r²SCAN+rVV10 predicts that the reaction C7H18NSi* → CH2* + C6H16NSi* at a full inhibitor layer of (diethylamino)trimethylsilane (bound by SiMe3(NEt2) → SiC7H18N* + ½ H2; 1.9 per nm²) on Ru(0001) (clean surface) (slab cell with a surface area of 1.57 nm²) has a Si-C distance at the transition state (a bond that the reaction breaks) of 2.08 Å, a lower bound on the transition state's imaginary frequency of 144 cm-1 and a zero-point correction to the activation barrier of -0.04 eV.